Simulation summary

crystal	system	method	remark	result
gas-phase reaction Se(NEt2)2 + NH3 → Se(NH2)(NEt2) + HNEt2	-	ωB97M-V//PBE0-D3(BJ)	not checked against measurements	ΔrH(298 K) 11.4 kJ mol⁻¹; reaction Gibbs free energy at 298 K and 1 bar 1 kJ mol⁻¹; reaction Gibbs free energy at 500 K and 1 bar -7 kJ mol⁻¹; reaction Gibbs free energy at 700 K and 1 bar -15 kJ mol⁻¹
gas-phase reaction CoCl2(tmeda) + H2 → CoHCl(tmeda) + HCl	tmeda: tetramethylethylenediamine	ωB97M(2)//PBE0-D3(BJ)	not checked against measurements	ΔrH(298 K) 166.9 kJ mol⁻¹